Cs2CaCrI6 (C2/m)
functional: r2SCAN+U+rVV10
abs(m_spin) on Cr (SOC): 3.76 Bohr magnetons